Computed values

Crystal & Case & Method & Remark & Shortest distance from the molecule's H to the surface's O [Å] & Height of the precursor's Ru above the undisturbed layer's top heavy atom [Å] & Net Bader charge of the adsorbed molecule [e] \\
\hline
amorphous SiO2 with 4.1 OH per nm² & (1-ethyl-1,4-cyclohexadiene)(ethylbenzene)ruthenium adsorbed on a full inhibitor layer of bis(dimethylamino)dimethylsilane (bound by SiMe2(NMe2)2 + H* → SiC4H12N* + C2H7N; 2.1 per nm²), 1.45 nm² cell & r2SCAN+rVV10 & one patch of a glass that a learned potential made; the slab has a lower form & 2.32 & 1.1 & 0.00 \\